DFT results

Li4AlGa3Se8 [I-4m2] / PET-MAD-S 1.6 (machine-learned potential) / bulk elastic modulus: 41 GPa
Sr4Ni4Sn7Si [Cm] / SevenNet-0 (machine-learned potential) / bulk elastic modulus: 59 GPa